DFT results

Q: What does GGA-PBEsol give for RbNaBr2 in R-3m?
A: The directionally averaged hole effective mass (harmonic mean) is 1.191 m0, the arithmetic mean of the Voigt and Reuss shear moduli is 8.52 GPa, the Young's modulus E in the Hill approximation is 21.91 GPa, the C11 is 25.65 GPa and the C12 is 10.72 GPa.

Task: estimate the r²SCAN result for GaAlP2 in R-3m.
Answer: lowest ω_opt(Γ) (< 0 if imaginary) 68.14 cm^-1

Task: estimate the r2SCAN+SOC result for Na3Sr3AsSb2 in P-62m (at 3 GPa).
Answer: volume 28.2 A^3/atom

Task: estimate the rigid-ion Morse (force field) result for SrZnO2 in Cmcm.
Answer: lowest ω_opt(Γ) (< 0 if imaginary) -38.94 cm^-1